the rubidium uranium neptunium selenide Rb2UNpSe6 (Fm-3m) was studied in r2SCAN+rVV10, where its U–Se nearest-neighbor distance equals 2.66 Å, its Np–Se nearest-neighbor distance equals 2.76 Å and its Rb–Se nearest-neighbor distance equals 3.84 Å.
Within r²SCAN, the manganese bismuth selenide Mn3Bi2Se2 (C2/m) is found to have a mean Bader basin volume V_Bader of Mn of 13.7 Å^3, a mean Bader basin volume V_Bader of Bi of 33.1 Å^3 and a mean Bader basin volume V_Bader of Se of 28.6 Å^3.
Within r²SCAN, MgIn4Sn (P-6m2) is found to have an electric field gradient Vzz at Mg of 0.01 ×10²¹ V/m².
Within r²SCAN, MnSi3P3 (P21) is found to have an average volume per atom of 16.4 Å^3/atom.